Computed values

β-Ga₂O₃ (C2/m), interstitial H complexed with Zn incorporated on the Ga sublattice, lowest formation energy configuration for each q | hybrid DFT (HSE06) (remark: the supercell may bias an open shell's anisotropy; not checked against measurements) | lowest principal value of the force dipole tensor at defect charge q = +1, Fermi level at the top of the valence band (positive when it dilates the crystal) 5.8 eV | intermediate principal value of the elastic dipole tensor (positive = expansive) for charge state +1, Fermi level at the VBM 6.3 eV | maximum principal elastic dipole, charge +1, EF − E_VBM = 0 (positive for expansion) 9.7 eV
wurtzite GaN (P63mc), Si on Ga's site next to a vacancy of Ga, in its lowest form at each charge | DFT (r2SCAN) (remark: the spin is unsure; not checked against measurements) | lowest eigenvalue of the elastic dipole tensor in charge state 0 (positive for lattice expansion) -6.5 eV | P2 (q = 0), elastic dipole tensor eigenvalue with P1 ≤ P2 ≤ P3 (positive for expansion) -5.9 eV | highest principal component of the elastic dipole tensor, P_max (charge state 0, positive for expansion of the host) -0.4 eV
m-ZrO₂, Y incorporated on the Zr sublattice complexed with Nb incorporated on the Zr sublattice, lowest formation energy configuration for each q | DD-r²SCAN (remark: not checked against measurements) | lowest eigenvalue of the elastic dipole tensor in charge state 0 (positive for lattice expansion) 0.3 eV | P2 (q = 0), elastic dipole tensor eigenvalue with P1 ≤ P2 ≤ P3 (positive for expansion) 2.6 eV | highest principal component of the elastic dipole tensor, P_max (charge state 0, positive for expansion of the host) 5.3 eV
diamond cubic Si (Fd-3m), Pt on Si's site next to Sb on Si's site, in its lowest form at each charge | DD-r²SCAN (remark: the spin is unsure) | lowest principal value of the force dipole tensor at defect charge q = -1, Fermi level at the top of the valence band (positive when it dilates the crystal) -3.3 eV | intermediate principal value of the elastic dipole tensor (positive = expansive) for charge state -1, Fermi level at the VBM 11.1 eV | maximum principal elastic dipole, charge -1, EF − E_VBM = 0 (positive for expansion) 11.6 eV
quartz (SiO₂) (P3₂21), S incorporated on the O sublattice complexed with S incorporated on the O sublattice, lowest formation energy configuration for each q | DFT (r2SCAN) (remark: not checked against measurements) | lowest eigenvalue of the elastic dipole tensor in charge state 0 (positive for lattice expansion) 5.1 eV | P2 (q = 0), elastic dipole tensor eigenvalue with P1 ≤ P2 ≤ P3 (positive for expansion) 8.3 eV | highest principal component of the elastic dipole tensor, P_max (charge state 0, positive for expansion of the host) 14.4 eV
cubic Y₂O₃, Si incorporated on the Y sublattice complexed with F incorporated on the O sublattice, lowest formation energy configuration for each q | DFT (r2SCAN) (remark: the supercell may bias an open shell's anisotropy; not checked against measurements) | lowest principal value of the force dipole tensor at defect charge q = -1, Fermi level at the top of the valence band (positive when it dilates the crystal) -0.7 eV | intermediate principal value of the elastic dipole tensor (positive = expansive) for charge state -1, Fermi level at the VBM 6.3 eV | maximum principal elastic dipole, charge -1, EF − E_VBM = 0 (positive for expansion) 10.6 eV
baddeleyite-type HfO₂, Ta incorporated on the Hf sublattice complexed with Al incorporated on the Hf sublattice, lowest formation energy configuration for each q | hybrid DFT (HSE06) (remark: the supercell may bias an open shell's anisotropy; not checked against measurements) | lowest principal value of the force dipole tensor at defect charge q = -1, Fermi level at the top of the valence band (positive when it dilates the crystal) -21.0 eV | intermediate principal value of the elastic dipole tensor (positive = expansive) for charge state -1, Fermi level at the VBM -6.0 eV | maximum principal elastic dipole, charge -1, EF − E_VBM = 0 (positive for expansion) -3.3 eV